First-principles data

| Compound | Case | Theory | Remark | Bader charge of O (ground state) [e] |
|---|---|---|---|---|
| trimethylsilylated α-cristobalite SiO2(101) (2.4 OSiMe3/nm², 2.4 OH/nm²) | surface O atom (bonded to Si, and to O of the adsorbate; 5.5 Å below the adsorbate-free surface's top heavy atom) beside adsorbed atomic O, coverage 0.61 per nm² | r²SCAN on r²SCAN+rVV10 geometries | one of several forms of this termination; at best metastable, as a reacted form is lower; a bond of the surface opens | -0.83 |